| Formula | Symmetry | Case | Theory | Remark | Result |
|---|---|---|---|---|---|
| amorphous InGaZnO4 generated with a cooling rate of 3 K/ps | - | O atom (bonded to 2 In and 2 Zn; 3.95 Å from the defect) at interstitial H (charge +1; as a hydroxyl; nearest metals In at 2.3 Å, Zn at 2.4 Å, Zn at 2.4 Å, Ga at 2.7 Å and In at 2.8 Å) | r²SCAN | such values missed their lab check; a learned potential made the glass; includes a lasting rearrangement of the glass | C_Q(¹⁷O) -2.17 MHz; ηQ 0.69 |
| H/Ge(001)-(2×1) | - | reaction H* + H* → H2(g) (recombinative desorption) with one atom from each of two neighbouring top atoms that aren't dimerised (GeH-H and GeH-H), 2.56 nm² slab cell | rev-vdW-DF2//r2SCAN+rVV10 | not checked against measurements | reaction energy with products at infinite separation -0.12 eV; ΔEr to the adsorbed product state, prior to desorption -0.14 eV; ΔE_des of the gaseous product 0.02 eV |
| reaction Ir(MeCp)(chd)* → Ir(cyclo[CH2CHCHCHCHCH])(MeCp)* + H* on Ir(111) precovered with 1.2 (MeCp) per nm² | - | 1.61 nm² cell, chd: 1,3-cyclohexadiene | r2SCAN+rVV10//rev-vdW-DF2 | the same calculation in rev-vdW-DF2 missed its lab check on clean surfaces' barriers | activation energy from the adsorbed reactant 0.40 eV |
| HF-treated Si(111) (starting termination of one H per top Si, uptake of 2.6 HF per nm²) | - | recoil ejection of SiF3 from the surface, SiF3 with 1 Si-Si bond to the surface given a translational kick straight out along the normal, its Si starting 0.65 Å under the highest atom, in a 1.15 nm² cell at 0 K | RPBE on r2SCAN geometries | the same calculation in r2SCAN missed its lab check on differences between elements' cohesive energies | unrelaxed removal energy of neutral SiF3 (all atoms fixed) 2.88 eV |
| alpha-aluminum oxide | - | substitutional C impurity at the Al site, charge 0, spin 1/2, about C3 symmetry, nucleus: O with 1 C at 1.40 Å and 3 Al at 1.95 to 2.19 Å, 1.4 Å from the atom with the most spin, mean of 3 alike | r2SCAN on HSE06 geometries | - | electric quadrupole interaction constant eQV_zz/h of O-17 -9.24 MHz; spin-up minus spin-down electron count in the atom's Voronoi cell 0.056 electrons |
| substrate-free Hf0.5Zr0.5O2 film 4 cation layers thick, cut parallel to the (010) plane of the non-polar Pbcn crystal | - | indices in the a, b, c = 4.9, 5.7, 5.2 Å setting, Hf/Zr alternating plane by plane, adsorbate-free | r2SCAN+rVV10 | not checked against measurements | average M–O_2c bond length at the lower-vacuum-level surface 2.02 Å; average Bader charge of O bonded to 2 cations at the surface with the lower vacuum level -1.28 e; average M–O_3c bond length at the lower-vacuum-level surface 2.08 Å; average Bader charge of O bonded to 3 cations at the surface with the lower vacuum level -1.32 e |
| aqueous conversion of [Co(OH)(H2O)5]²⁺ (octahedral, singlet) to [Co(OH)(H2O)5]²⁺ (octahedral, quintet) | - | - | PBE0-D3(BJ)/SMD//B3LYP-D4 with no outer waters | not checked against measurements | standard Gibbs energy change (ΔG°, 25 °C) -31.1 kJ mol⁻¹ |
| amorphous oxide with a metal composition of In:Ga:Zn = 1:2:1 | - | O atom (bonded to 1 Ga and 2 Zn; 3.15 Å from the defect) at interstitial H (charge -1; as a hydroxyl; nearest metals Ga at 2.4 Å, Zn at 2.5 Å, Zn at 2.5 Å, In at 2.6 Å and Ga at 2.8 Å) | r²SCAN | not checked against measurements; a learned potential made the glass; metals trap two of the electrons, and in HSE06 such forms are almost never as stable as charge +1; without the cell's charged background, about 0.2 eV higher per unit of positive charge; with the core hole its sign may differ | ΔEB(O 1s, initial state) with respect to the pristine-film O average -0.33 eV; initial-state contribution to the O 1s binding energy shift, referenced to the same atom with no defect present 0.04 eV |
| clean TiN(100) surface | - | bis(tert-butylimido)bis(dimethylamido)molybdenum adsorbed on a full inhibitor layer of aniline (bound by aniline → C6H6N* + ½ H2; 4.5 per nm²), less one molecule per cell,, lateral cell area: 1.78 nm² | r2SCAN+rVV10 | - | nearest molecule-to-inhibitor H-H distance 2.08 Å; Δz of the precursor's Mo from the undisturbed layer's top heavy atom, positive above it 3.5 Å; Q_Bader(adsorbate) -0.02 e |
| the reaction iPr-amd* → CH3CH(CH3)NCCH3* + CH3CH(CH3)N* on Ni/Si-terminated NiSi(111) | - | iPr-amd: N,N'-diisopropylacetamidinate | rev-vdW-DF2 | this method missed its lab check | activation energy from the adsorbed reactant 0.50 eV |
| wurtzite GaN alloyed with Gd at 33.3% of the cation sites | - | (0001) thin film under -2% biaxial strain, one quasirandom Ga32Gd16N48 supercell | PBEsol | the same calculation in r2SCAN+rVV10 missed its lab check | high-frequency dielectric constant perpendicular to the c axis 6.81; optical dielectric constant along the c-axis 6.89 |
| Cl⁻ + WCl4(C2H4)⁺ ion-pair channel of gas-phase WCl5(C2H4) under electron impact | - | - | r2SCAN-D4//ωB97X-D3(BJ) | not checked against measurements | 0 K thermochemical limit for the reaction 6.97 eV |
| fragmentation of gaseous CrO2⁺ to CrO⁺ and a neutral O atom | - | - | ωB97M-V//ωB97X-D3(BJ) | not checked against measurements; unsure, as CCSD(T) disagrees; the double hybrid and the other functionals disagree | fragmentation energy at 0 K 3.20 eV |
| wurtzite Al0.67Sc0.33N:Ge with 12.5% cation-site substitution and 4.17% of cation sites vacant for charge compensation | - | stress-free, Al24Sc16Ge6N48 SQS supercell, one configuration, monodomain | HSE06 | not checked against measurements | e33 2.27 C m⁻²; e31 -0.43 C m⁻²; e15 -0.24 C m⁻²; effective e31 of a clamped film -1.62 C m⁻² |
| gaseous 2-C5F8 | - | name: octafluoro-2-pentyne | ωB97X-D3(BJ) | - | charge on each fluorine atom by Hirshfeld partitioning -0.07 e; lowest C Hirshfeld atomic charge -0.04 e; highest net charge on an individual carbon atom from Hirshfeld population analysis 0.26 e |
| gaseous Ge(CH2SiMe3)Cl3⁻ | - | doublet, anion of: trichloro(trimethylsilylmethyl)germane | ωB97X-D3(BJ) | - | largest Cl–Ge–Cl bond angle 151 degrees |
| O diffusion along the coherent interface of Rh(111) with Ru(0001) | - | 1:1 surface unit cells, twist angle 0°, in-plane strain in Ru of -0.6% and -0.6% | r²SCAN | this method missed its lab check; an idealized interface | energy change on segregation from the lowest-energy site in bulk Rh (negative if energetically favourable) -0.22 eV |
| hafnium orthosilicate | I4_1/amd | defect pair of an O vacancy and a Hf vacancy, charge -3, spin 1/2, about Cs symmetry, nucleus: Si with 3 O at 1.63 Å, with the most spin | PBEsol on HSE06 geometries | - | spin-up minus spin-down electron count in the atom's Voronoi cell 0.585 electrons |
| monoclinic hafnia | - | defect pair of an O vacancy and a substitutional Sn impurity at the Hf site, charge -1, spin 1/2, on the O site with 3 Hf at a mean 2.08 Å, about C1 symmetry, nucleus: O with 3 Hf at 2.07 to 2.15 Å, 2.89 Å from the atom with the most spin | DD-PBE0 on HSE06 geometries | - | a_iso(¹⁷O) -22.7 MHz; anisotropic part b of the ¹⁷O hyperfine interaction (A∥ = a_iso + 2b) -2.63 MHz; electric quadrupole interaction constant eQV_zz/h of O-17 0.82 MHz; spin-up minus spin-down electron count in the atom's Voronoi cell 0.035 electrons |
| O_i defect in amorphous In-Ga oxide, cation ratio In:Ga = 1:5 | - | site where the 0 charge state forms a peroxide anion, each O coordinated to two Ga, at 1.93 and 2.01 Å for one O and 1.94 and 2.18 Å for the other | HSE06 | a learned potential made the glass; not checked against measurements, and a related check on crystals missed; a single hole may be bound too weakly; one site in one model | transition level ε(-/0) measured down from the CBM 0.91 eV; transition level ε(2-/-) measured down from the CBM 1.92 eV; transition level ε(-/0) measured from the VBM 2.28 eV; transition level ε(2-/-) measured from the VBM 1.27 eV |
| post-reaction complex in the gas-phase reaction of HN(CH3)2 with Si(OCH3)(OSiH3)3 to give Si(OH)(OSiH3)3 and N(CH3)3 | - | singlet; second reactant: a molecular model of a methoxy group; surface modeled: silica | PBE0-D3(BJ)//ωB97X-D3(BJ) | not checked against measurements | enthalpy at 298 K with respect to the infinitely separated reactants -90.7 kJ mol⁻¹ |
| ZrO2:Mg (Pca2₁, 6.25% cation-site substitution, 3.12% of O sites vacant for charge balance) | - | (001) thin film under +2% biaxial strain, one quasirandom Zr30Mg2O62 supercell | PBEsol | not checked against measurements | average high-frequency dielectric constant ε∞ 5.31 |
| 2H-tungsten diselenide | - | substitutional Si impurity at the Se site | r2SCAN+rVV10 | - | distance between Si and its nearest neighbor W in the 0 charge state 2.40 Å; magnitude of the Si displacement from its lattice site for defect charge 0 0.27 Å |
| amorphous indium gallium zinc oxide (In:Ga:Zn = 3:2:1 in atomic ratio) with interstitial oxygen | - | peroxide site, bond lengths at q = 0: O(1)–Ga 1.86 Å, O(1)–In 2.18 Å, O(2)–Ga 2.16 Å, O(2)–In 2.17 Å | r²SCAN | a learned potential made the glass; not checked against measurements, and a related check on crystals missed; one site in one model | transition level ε(2-/0) measured from the VBM 0.85 eV |
| TiO2 (rutile, P4₂/mnm, clean (110) surface) | - | etch step *OH + *OH → *O + H2O(g) (H2O forming from OH and a neighbouring OH; once the site has reacted with 2 HF), lateral cell area of 1.15 nm² | rev-vdW-DF2//r2SCAN+rVV10 | not checked against measurements; a better way to the gas may need less; sensitive to the slab's thickness | energy change on desorption of the gaseous product 1.45 eV |
| α-cristobalite SiO2(101) with 4.9 Q³ silanols/nm² | - | C atom (bonded to 3 H and Al; C-Al 1.96 Å) of intact adsorbed AlMe3, 0.61 nm⁻² coverage | r2SCAN ΔSCF on r2SCAN+rVV10 geometries | its lab check passed, but had no case like this | carbon 1s ionisation energy referred to the adsorbate-free surface's vacuum level after calibration against a single measured line 288.40 eV |
| shorted MIM structure with nickel-terminated NiAl(001) plates and a (001)-oriented P4mm BaTiO3 insulator | - | 16 cation planes thick, ending in TiO2 below and BaO above, CsCl-type NiAl strained to fit the film, abrupt single-domain model, polarized toward the top interface, at the interface that the polarization points away from | r2SCAN+rVV10 | not checked against measurements | vertical distance between the outermost film cations and the electrode's surface plane 2.01 Å; first-layer buckling of the electrode 0.00 Å; Bader charge per unit area of the electrode half nearer the interface 1.89 e/nm²; average net charge on the film's outermost oxygen atoms from Bader analysis -1.22 e; maximum height of the film's O atoms above its outermost cation plane 0.12 Å |
| gas-phase dissociative electron attachment e⁻ + Al(iPr)Cl2 → AlCl2⁻ + iPr | - | - | ωB97M-V//ωB97X-D3(BJ) | not checked against measurements | 0 K thermochemical limit for the reaction 0.77 eV |
| gas-phase ion-pair formation e⁻ + GaMe(OiPr) → GaMe⁺ + OiPr⁻ + e⁻ | - | - | PBE0-D3(BJ)//ωB97X-D3(BJ) | not checked against measurements | 0 K thermochemical limit for the reaction 8.40 eV |
| Mg in place of one Ir atom 0.8 Å below the Si-terminated IrSi(011) surface | - | axes b < a < c, Mg relaxes off the site | r2SCAN+rVV10 on rescaled rev-vdW-DF2 geometries | the same calculation in rev-vdW-DF2 missed its lab check on pure metals | substitutional energy of Mg at the Ir site (μ_Mg and μ_Ir from the pure solids) 0.13 eV; segregation energy relative to the equivalent site 3.5 Å below the surface (negative if this site is favored) -0.49 eV |
| SiHCH2CHCH2* → CH2CHCH2* + SiH* over the Si-terminated (011) facet of RhSi (MnP-type structure, b < a < c) | - | - | r2SCAN+rVV10//rev-vdW-DF2 | not checked against measurements | reaction energy at infinite separation of the adsorbed species 0.33 eV |
| the third intermediate in the aqueous cleavage of the Si-O bond of Si(CH2Cl)(OH)2-OSiH3 (a cluster model of a low-k film or a silane's monolayer) by HF with H3O⁺ | - | 3 further explicit waters, etchant at 1 mol/L, its parts already together, associative path; at this point: adduct | ωB97M-V/SMD//B3LYP-D4 | - | WBI of the Si–O bond to the leaving group 0.33; IAO atomic charge at the Si centre 1.83 e; q_IAO(leaving O) -0.84 e; bond order (Wiberg) of the new Si–F linkage 0.54 |